DFT results

r2SCAN predicts that orthorhombic Ta5VFeIr (space group Pmm2, no. 25) has a mean separation ⟨d⟩ between tantalum and its 14 closest neighbors of 2.929 Å.